Simulation summary

According to r²SCAN with HSE06 band edges, Pt<sub>i</sub> in InAlP<sub>2</sub> [P-4m2] (atoms exchanged with reservoirs of the pure elements) (remark: a lower state may be missing; not checked against measurements) has a defect formation energy E^f for a mid-gap Fermi level of 1.26 eV and a q minimizing the formation energy E<sub>f</sub>(q) at E<sub>F</sub> = E<sub>g</sub>/2 above the VBM of 0.00 e.
According to rev-vdW-DF2 with HSE06 band edges, Mn<sub>Al</sub> in Ga<sub>3</sub>AlP<sub>4</sub> [P-43m] (chemically ordered alloy, elemental reservoirs (Δμ<sub>i</sub> = 0 for all species)) (remark: not checked against measurements) has a defect formation energy E^f for a mid-gap Fermi level of 1.58 eV and a q minimizing the formation energy E<sub>f</sub>(q) at E<sub>F</sub> = E<sub>g</sub>/2 above the VBM of -1 e.
At the rev-vdW-DF2 with HSE06 band edges level, Y<sub>Ga</sub> in GaAl<sub>3</sub>P<sub>4</sub> [P-43m] (chemically ordered alloy, elemental reservoirs (Δμ<sub>i</sub> = 0 for all species)) (remark: not converged with the cell's size; not checked against measurements) shows a defect formation energy E^f for a mid-gap Fermi level of -0.25 eV and a q minimizing the formation energy E<sub>f</sub>(q) at E<sub>F</sub> = E<sub>g</sub>/2 above the VBM of 0.00 e.
At the r²SCAN+rVV10 with HSE06 band edges level, Ni<sub>Mg</sub> in MgZnSe<sub>2</sub> [P-4m2] (chemically ordered alloy, elemental reservoirs (Δμ<sub>i</sub> = 0 for all species)) (remark: not checked against measurements) shows a defect formation energy E^f for a mid-gap Fermi level of 2.74 eV and a q minimizing the formation energy E<sub>f</sub>(q) at E<sub>F</sub> = E<sub>g</sub>/2 above the VBM of 0.00 e.
According to r²SCAN with HSE06 band edges, Rh<sub>Ti</sub> in rhombohedral BTO (atoms exchanged with reservoirs of the pure elements) (remark: not checked against measurements) has a defect formation energy E^f for a mid-gap Fermi level of 7.63 eV and a q minimizing the formation energy E<sub>f</sub>(q) at E<sub>F</sub> = E<sub>g</sub>/2 above the VBM of -1 e.